First-principles data

With r2SCAN+U, we obtain for hexagonal CuCo2AuO4 (P-6m2, hexagonal) a total magnetic moment per atom of 0.00 μB per atom.

Calculations on In2GeTe (I-42d) with HSE yield a theoretical bandgap of 0.50 eV.

With GGA-PBEsol, we obtain for the hexagonal Y3AlSi5 (20-21) surface (P-62m, hexagonal) a specific surface energy of 0.96 J/m2.

With r²SCAN, we obtain for BaSnO2 (Cc) a volume per atom of 19.7 Å³ per atom.

Calculations on orthorhombic CdZn2I6 (Fdd2, orthorhombic) with r2SCAN+rVV10 yield a bulk modulus of 9 GPa.

Calculations on cubic Sc3ZrSe4 (Pm-3m, cubic) with r²SCAN yield a ΔH_f of -1.64 eV per atom.

With GGA-PBEsol, we obtain for the cubic ordered Hf0.5Ti0.5Nb (110) surface (F-43m, cubic) a specific surface energy of 1.98 J/m2.

Calculations on monoclinic NbTeS4 (P21/c, monoclinic) (without spin polarization) with vdW-DF3-opt2 yield a theoretical density of 3.87 g/cm^3 and a DOS at the Fermi level of 0.236 per eV per atom.

With HSE, we obtain for orthorhombic Ga4As2S3 (Cmc21, orthorhombic) a theoretical smallest direct gap of 2.76 eV.

With r²SCAN, we obtain for cubic Bi3Os3O11 (Pn-3, cubic) a bulk modulus of 176 GPa.

With r2SCAN, for the best-conducting or the mean polarisation, we obtain for monoclinic IrAl4 (C2/m, monoclinic) (wavelength: 633, thickness: 10) (remark: above a zero of ε1 at 2.37 eV that is too damped to count) an energy of the lowest-lying plasmon mode for the most conducting or the mean polarization of 18.43 eV.

Calculations on V3(O2)F13 (P-1) with r2SCAN+U+rVV10 yield a shear modulus of 7 GPa and an elastic modulus of 17 GPa.

Calculations on hexagonal NaTiO2 (P63/mmc, hexagonal) with r²SCAN yield a shear modulus of 78 GPa and an elastic modulus of 196 GPa.

With r2SCAN+rVV10, we obtain for orthorhombic Cs2DyAg3Te4 (Pnma, orthorhombic) a shear modulus of 14 GPa and an elastic modulus of 38 GPa.

With r2SCAN+rVV10, we obtain for Pd5Zn5Sb (P3m1) a total magnetic moment per atom of 0.00 μB per atom.

With r2SCAN's bands fitted to HSE06's (with spin-orbit coupling), we obtain for SnGeSeS (Pmc21) an E_g of the adopted band structure in HSE06 with spin-orbit interaction of 0.78 eV.

Calculations on 3R-CuRhO2 with Boltzmann transport with scattering in proportion to the density of states (r2SCAN's bands fitted to HSE06's, with spin-orbit coupling) yield a Seebeck coefficient at 600 K and an electron concentration of 10²¹ cm⁻³ with a scattering rate proportional to the density of states of -75 μV/K and a thermopower at 600 K for hole doping of 10²¹ cm⁻³ in the DOS scattering model of 205 μV/K.

With r²SCAN, we obtain for the (151) surface of Ta5W4B2 (Cmmm) an E_vac − E_F of 4.14 eV.

Calculations on rhombohedral Li2Mg2SiTe (R-3m, rhombohedral) with r²SCAN yield a theoretical bandgap of 0.95 eV.

With r²SCAN, we obtain for YZrN2 (R-3m) a volume per atom of 13.1 Å³ per atom.

Calculations on orthorhombic Tm2BeB3C2 (Pmc21, orthorhombic) with GGA-PBEsol yield a volume per atom of 10.4 Å³ per atom.

Calculations on orthorhombic BaLaTi2O5N (Pmc21, orthorhombic) with r2SCAN with the gap of HSE06, with independent particles yield a k_film(193 nm) of 1.27 and a film refractive index at 193 nm of 2.04.

With r2SCANh, we obtain for rhombohedral Li2Sn2Te3 (R-3m, rhombohedral) a theoretical bandgap of 1.19 eV.

Calculations on the tetragonal Sr5CaPb2O8 (301) surface (I-42m, tetragonal) with r²SCAN yield a specific surface energy of 0.64 J/m2.